Calculated properties

Task: estimate the B2GP-PLYP-D3(BJ)//ωB97X-D3(BJ) result for the gas-phase ion-pair formation e⁻ + tBuCl → CH3CCl(CH2)CH3⁺ (rearranged) + H⁻ + e⁻ (parent molecule: tert-butyl chloride) (remark: not checked against measurements).
Answer: thermochemical threshold energy at 0 K 10.69 eV

Task: estimate the ωB97M-V//ωB97X-D3(BJ) result for the gas-phase dissociative ionization e⁻ + Cu(acac)(CNMe) → Cu(CNMe)⁺ + acac + 2 e⁻ (CNMe: methyl isocyanide, acac: acetylacetonato) (remark: not checked against measurements).
Answer: thermochemical threshold energy at 0 K 9.76 eV

Task: estimate the ωB97M-V//ωB97X-D3(BJ) result for the gas-phase dissociative electron attachment e⁻ + Zr(allyl)Cl3 → ZrCl3 + allyl⁻ (remark: not checked against measurements).
Answer: thermochemical threshold energy at 0 K 2.24 eV

Task: estimate the ωB97M-V//ωB97X-D3(BJ) result for the gas-phase dissociative electron attachment e⁻ + SnMe2(iPr) → SnMe2 + iPr⁻ (remark: not checked against measurements).
Answer: thermochemical threshold energy at 0 K 1.62 eV

Q: What does r2SCAN-D4//ωB97X-D3(BJ) give for the gas-phase electron-impact dissociative ionization W(C6H6)(CO)3 + e⁻ → CO⁺ + W(C6H6)(CO)2 + 2e⁻ (remark: not checked against measurements)?
A: The thermochemical threshold energy at 0 K is 16.72 eV.

Q: What does B2GP-PLYP-D3(BJ)//ωB97X-D3(BJ) give for the gas-phase dissociative ionization e⁻ + Te(tBu)F → Te(tBu) + F⁺ + 2 e⁻ (remark: not checked against measurements)?
A: The thermochemical threshold energy at 0 K is 20.93 eV.

Task: estimate the ωB97M-V//ωB97X-D3(BJ) result for the gas-phase ion-pair formation e⁻ + Mg(iPr)Cl → Mg(iPr)⁺ + Cl⁻ + e⁻ (remark: not checked against measurements).
Answer: thermochemical threshold energy at 0 K 7.57 eV

Q: What does ωB97M-V//ωB97X-D3(BJ) give for the gas-phase dissociative electron attachment e⁻ + Rh(allyl)(CO)2 → Rh(allyl)(CO)⁻ + CO (remark: not checked against measurements)?
A: The thermochemical threshold energy at 0 K is 1.00 eV.